Calculated properties

ωB97M-V//r2SCAN+rVV10 predicts that the reaction Si2H6(g) + H* → Si2H5* + H2(g) (exchange with a surface group; the molecule's Si atom gives one of its own H atoms to the leaving group, and takes the surface's) at a surface Si atom on H/Si(110) (in-plane supercell area 1.25 nm²) (remark: not checked against measurements) has an activation barrier (from the adsorbed state) of 2.20 eV, a transition-state energy (relative to the separated reactants) of 1.91 eV, a reverse barrier (from the adsorbed products) of 2.17 eV and an overall barrier (largest rise from any state to a later one, desorption included) of 2.20 eV.
rev-vdW-DF2//r2SCAN+rVV10 predicts that the etch step (*O)2Si(OH)2 + H2O(g) + NH3(g) → (*O)Si(OH)3 + *OH + NH3(g) (H2O breaking the Si-O back bond, with NH3 as the proton's relay; once the site has reacted with 1 H2O) on α-cristobalite SiO$_{2}$(101) surface with 4.9 single silanols/nm² (A$_{cell}$ = 1.63 nm²) (remark: r2SCAN+rVV10 missed its lab check on barriers; a higher saddle may lie on the way; the saddle covers only a later part of the step) has an activation barrier (from the adsorbed state) of 0.88 eV and a transition-state energy (relative to the separated reactants) of -0.43 eV.